Calculations on a sheet of Cu2MoSe4 [I-42m] (2 layers) with optPBE-vdW yield a hole conductivity effective mass (directional harmonic mean) of 0.534 mₑ.
With optB88-vdW, we obtain for Hf2PtS3Se3 [Cm, #8] (remark: doubtful) a hole conductivity effective mass (directional harmonic mean) of 0.434 mₑ.
With r2SCAN, we obtain for Cu2MnSiS4 [I-42m] a hole conductivity effective mass (directional harmonic mean) of 0.589 mₑ, a Voigt–Reuss–Hill shear modulus of 31.12 GPa, a Young's modulus E in the Hill approximation of 83.01 GPa, a C11 of 111.9 GPa, a C12 of 75.46 GPa and a C13 of 67.64 GPa.
With r2SCAN, we obtain for Mg4Te3SO16 [P-43m, #215] (remark: doubtful) a hole conductivity effective mass (directional harmonic mean) of 4.445 mₑ.
With r2SCAN+D3(BJ), we obtain for a two-dimensional (2D) nanosheet of SnTeS4 [Pmn21, #31] (2 layers) a hole conductivity effective mass (directional harmonic mean) of 0.547 mₑ.
Calculations on a two-dimensional (2D) nanosheet of CaPS3 [R-3, #148] (3 layers) with r2SCAN+D4 yield a hole conductivity effective mass (directional harmonic mean) of 2.167 mₑ.
With r2SCAN, we obtain for Y2NBr3 [C2/m, #12] a hole conductivity effective mass (directional harmonic mean) of 2.943 mₑ.
With vdW-DF, we obtain for YNbSe4 [I41/a, #88] a hole conductivity effective mass (directional harmonic mean) of 0.890 mₑ.
Calculations on BaCa4Te3Se2 [Cm] with PBEsol yield a hole conductivity effective mass (directional harmonic mean) of 0.363 mₑ, a maximum zone-centre vibrational frequency of the computational cell of 205.8 cm⁻¹ and a formation energy referenced to the C2/m phases of BaCa4Te5 and BaCa4Se5 of 15.53 meV/atom.
Calculations on HfZrMo4O16 [C2, #5] with HLE17 yield a hole conductivity effective mass (directional harmonic mean) of 2.300 mₑ.
Calculations on Ba2Ca7Se3Te6 [Cm, #8] with HSE06 yield a hole conductivity effective mass (directional harmonic mean) of 0.389 mₑ and a formation energy referenced to the P-3m1 phases of Ca3SeTe2 and Ba3SeTe2 of 34.73 meV/atom.
With HSE06, we obtain for In3GaSe4Te4 [P1, #1] a hole conductivity effective mass (directional harmonic mean) of 0.409 mₑ.
With HSE06, we obtain for NaLiMgZrSe4 [P2/m, #10] a hole conductivity effective mass (directional harmonic mean) of 0.470 mₑ and a formation energy referenced to the P2/m phases of Na2MgZrSe4 and Li2MgZrSe4 of 19.12 meV/atom.
Calculations on MoTe2 [P-6m2, #187] with r2SCAN+rVV10 yield a hole conductivity effective mass (directional harmonic mean) of 1.770 mₑ.
Calculations on MgZn2Se3 [I-4m2, #119] with r2SCAN yield a hole conductivity effective mass (directional harmonic mean) of 0.371 mₑ.
With r2SCAN, we obtain for GaAl2B2P5 [Imm2, #44] a hole conductivity effective mass (directional harmonic mean) of 0.286 mₑ.
With optPBE-vdW, we obtain for Cs2CaI4 [I4/mmm, #139] a hole conductivity effective mass (directional harmonic mean) of 1.797 mₑ.
Calculations on CsYMnBr6 [P312] with LDA (remark: doubtful) yield a hole conductivity effective mass (directional harmonic mean) of 4.106 mₑ.
With r2SCAN, we obtain for PtTeSe3S [P1] (remark: doubtful: the gap is so narrow that the bands may be inverted) a hole conductivity effective mass (directional harmonic mean) of 0.453 mₑ.
With vdW-DF, we obtain for LaBiPbSnO6 [R3, #146] a hole conductivity effective mass (directional harmonic mean) of 2.103 mₑ.
Calculations on AgIn2PSe2 [I-4m2] with r2SCAN+SOC (remark: doubtful: the gap is so narrow that the bands may be inverted) yield a hole conductivity effective mass (directional harmonic mean) of 0.128 mₑ.
Calculations on a two-dimensional (2D) nanosheet of SrThBr6 [Pmma, #51] (1 layer) with rVV10 yield a hole conductivity effective mass (directional harmonic mean) of 0.949 mₑ.
With PBEsol+D3(BJ), we obtain for SrCaGe [F-43m, #216] a hole conductivity effective mass (directional harmonic mean) of 0.572 mₑ.
Calculations on a two-dimensional (2D) nanosheet of Pb3CdSSe3 [Imm2, #44] (1 layer) with rVV10 (remark: doubtful) yield a hole conductivity effective mass (directional harmonic mean) of 0.329 mₑ.